| compound | space group | theory | bulk modulus [GPa] | measured |
|---|---|---|---|---|
| NaCl-type BaPo | - | r2SCAN+rVV10 | 29 | - |
| monoclinic Mg2Si2AsP3 | C2 | r2SCAN | 75 | - |
| orthorhombic SnRu2Ce2 | Cmmm | r2SCAN | 105 | - |
| Cu2AlBS4 | I-4 | r2SCAN+rVV10 | 107 | - |
| tetragonal Ga2SiSe | I-42d | r2SCAN+rVV10 | 66 | - |
| monoclinic ZnCd2Hg2Se5 | C2 | r2SCAN+rVV10 | 56 | - |
| hexagonal CuLiGe | P-6m2 | r2SCAN | 73 | - |
| tetragonal GaAg2BS4 | I-4 | r2SCAN | 80 | - |
| cubic AuSb | Fm-3m | r2SCAN | 94 | - |
| monoclinic In2Hg3Te6 | C2 | r2SCAN | 28 | - |
| rhombohedral MoYN3 | R3c | r2SCAN | 149 | - |
| tetragonal Ru2Ba3O7 | I4/mmm | r2SCAN | 135 | - |
| hexagonal ScSrSi4N7 | P63mc | r2SCAN | 197 | - |
| monoclinic Co5Fe2 | C2/m | r2SCAN | 200 | - |
| monoclinic Hf5ScN6 | C2/m | r2SCAN | 271 | - |
| tetragonal Zr3HfO8 | I-42m | r2SCAN | 190 | - |
| rhombohedral SnPtSi | R-3m | PBEsol | 91 | - |
| orthorhombic SrI2 | Pnma | r2SCAN | 16 | - |
| rhombohedral Sb4Te3 | R-3m | r2SCAN+D4 | 31 | - |
| β-MnS | - | r2SCAN | 60 | MnS (alabandite, Fm-3m): bulk modulus = 81 GPa (isothermal, static compression) |
| BaBe(PO4)F | Cc | r2SCAN | 79 | - |
| monoclinic InNa3F6 | P21/c | r2SCAN+rVV10 | 51 | - |
| rhombohedral GaCdSbTe | R3m | r2SCAN+rVV10 | 48 | - |
| RbSe4 | Pbcm | r2SCAN+rVV10 | 17 | - |